Simulation summary

With PET-OMat-S (machine-learned potential), we obtain for Ba2MnZn2As2O2 (I4/mmm) (remark: without LO-TO splitting) a top zone-centre optical mode of 410 cm⁻¹.
With DFT (LDA), we obtain for GaSbNP (No. 156) (remark: without LO-TO splitting) a top zone-centre optical mode of 559 cm⁻¹.
With hybrid DFT (HSE06), we obtain for NbVPt2 (P4/mmm) (remark: without LO-TO splitting) a top zone-centre optical mode of 245 cm⁻¹.
Calculations on α-YC2 with DFT (r2SCAN) (remark: without LO-TO splitting) yield a top zone-centre optical mode of 1679 cm⁻¹.
Calculations on YCu2GeAs (No. 107) with MACE-MPA-0 (machine-learned potential) (remark: without LO-TO splitting) yield a top zone-centre optical mode of 238 cm⁻¹.
Calculations on Rh4NiRuAl6 (No. 139) with PET-OMat-S (machine-learned potential) (remark: without LO-TO splitting) yield a top zone-centre optical mode of 380 cm⁻¹.
With hybrid DFT (HSE06), we obtain for epsilon-Ti2N (+1.5% uniaxial strain along [110]) (remark: without LO-TO splitting) a top zone-centre optical mode of 661 cm⁻¹.
With DFT (LDA), we obtain for SnSe (No. 156) (-2.4% biaxial strain in the (0001) plane) (remark: doubtful: it relaxed to a cell whose proportions differ from the given one's by over 8%; without LO-TO splitting) a top zone-centre optical mode of 172 cm⁻¹.
Calculations on Ni4Au (C2/m) (on the lattice of Pt4Au) with DFT (r2SCAN) (remark: without LO-TO splitting) yield a top zone-centre optical mode of 212 cm⁻¹.
Calculations on CaAu2Se2 (P-3m1) with MACE-MPA-0 (machine-learned potential) (remark: without LO-TO splitting) yield a top zone-centre optical mode of 142 cm⁻¹.
With DFT (r2SCAN), we obtain for CSi5 (No. 119) (remark: without LO-TO splitting) a top zone-centre optical mode of 601 cm⁻¹.
Calculations on CsIrSe2 (P63/mmc) with SOGGA11 (remark: without LO-TO splitting) yield a top zone-centre optical mode of 219 cm⁻¹.